compound, space group, method, total magnetic moment per atom [μ_B/atom]
ScPd2Al, Pnma, r²SCAN, 0.0
Mn3FeB16, P2/m, r²SCAN, 0.0